Computed values

When hexagonal La1 Rh2 [P6₃/mmc, #194] is calculated with HSE06 (remark: doubtful: it includes the strain energy of another functional's geometry), the formation energy from the elements is -0.75 eV atom⁻¹.
We ran HSE06 on rhombohedral Ag5 Al9 Pd1 [R3, #146] and found that its formation energy from the elements is -0.12 eV atom⁻¹.
When orthorhombic Al3 As2 Sb1 [Cmcm, #63] is calculated with r2SCAN, the formation energy from the elements is -0.18 eV atom⁻¹.
When monoclinic Cu2 Hf1 Se5 Sr2 [C2/m, #12] is calculated with HSE06 (remark: doubtful: it includes the strain energy of another functional's geometry), the formation energy from the elements is -1.44 eV atom⁻¹.
When tetragonal Ag1 Br6 Cs2 Pb1 [I4/m, #87] is calculated with SevenNet-0 (machine-learned potential), the formation energy from the elements is -1.25 eV atom⁻¹.
We ran PBEsol on orthorhombic Al3 V2 [Cmcm, #63] and found that its formation energy from the elements is -0.10 eV atom⁻¹.
When monoclinic Au4 La3 Sn2 [C2/m, #12] is calculated with PBEsol, the formation energy from the elements is -0.85 eV atom⁻¹.
When CaAu2AgZn2 [P-3m1] is calculated with PBEsol, the formation energy from the elements is -0.41 eV atom⁻¹.
We ran vdW-DF3-opt1 on tetragonal Pt5 Ta4 [I4/mmm, #139] (remark: doubtful: it includes the strain energy of another functional's geometry) and found that its formation energy from the elements is -0.52 eV atom⁻¹.
When trigonal Ba3 Mn1 O6 Sb2 [P3̄m1, #164] is calculated with LDA (remark: doubtful: it includes the strain energy of another functional's geometry), the formation energy from the elements is -2.22 eV atom⁻¹.
We ran HSE06 on orthorhombic Ga1 In3 Rh4 Zr4 [Imm2, #44] (remark: doubtful: it includes the strain energy of another functional's geometry) and found that its formation energy from the elements is -0.67 eV atom⁻¹.
When trigonal Pt1 Rh1 Ru3 [P3m1, #156] is calculated with PET-MAD-S 1.6 (machine-learned potential), the formation energy from the elements is 0.03 eV atom⁻¹.
We ran rVV10 on monoclinic Nb1 S6 Sn2 [C2/m, #12] and found that its formation energy from the elements is -0.67 eV atom⁻¹.
When tetragonal Mo9 W1 [P4/mmm, #123] is calculated with r²SCAN+SOC (remark: doubtful: it includes the strain energy of another functional's geometry), the formation energy from the elements is 0.00 eV atom⁻¹.
When monoclinic Co1 Ni4 Pt2 [C2/m, #12] is calculated with HSE06 (remark: doubtful: it includes the strain energy of another functional's geometry), the formation energy from the elements is -0.25 eV atom⁻¹.
When La2W2O9 [P-1] is calculated with rev-vdW-DF2 (remark: doubtful: it includes the strain energy of another functional's geometry), the formation energy from the elements is -2.97 eV atom⁻¹. Experimentally, it has a formation enthalpy of -3707 kJ/mol.
We ran PET-OMat-S (machine-learned potential) on Pt3Ni4 [R-3m] and found that its formation energy from the elements is 0.05 eV atom⁻¹.
We ran PBEsol on hexagonal Co1 Ge1 W1 [P6̄2m, #189] and found that its formation energy from the elements is -0.01 eV atom⁻¹.
When cubic I6 Nb1 Rb2 [Fm3̄m, #225] is calculated with WC, the formation energy from the elements is -1.23 eV atom⁻¹.
We ran r²SCAN+SOC on tetragonal F1 I1 Rb1 [I4/mmm, #139] and found that its formation energy from the elements is -1.99 eV atom⁻¹.
We ran TM on tetragonal Br4 K2 Te1 [I4/mmm, #139] and found that its formation energy from the elements is -1.31 eV atom⁻¹.
We ran PBEsol on monoclinic Hg2 Mg3 Se3 Te2 [Cm, #8] and found that its formation energy from the elements is -0.68 eV atom⁻¹.
When monoclinic Ni2 Pt2 Si3 Ti1 [P2, #3] is calculated with PBEsol, the formation energy from the elements is -0.55 eV atom⁻¹.
When trigonal Co8 Ni3 Rh5 [P3m1, #156] is calculated with PBEsol, the formation energy from the elements is 0.07 eV atom⁻¹.